{"formula": "water-solvated [Pb(NO3)(OH)(H2O)2] complex", "case": "roughly square pyramidal, singlet, ligand bound by 2 O; ligand, in any protonation state: nitrate", "xc": "ωB97M-V/SMD//B3LYP-D4 with no outer waters", "lowest Wiberg bond order from Pb to the ligand's O": 0.11, "highest Wiberg bond order from Pb to the ligand's O": 0.17, "Wiberg index for the lead–hydroxide bond": 0.60, "lowest Pb–O(H2O) WBI": 0.18, "highest Wiberg bond index (WBI) between Pb and a coordinated water molecule": 0.22}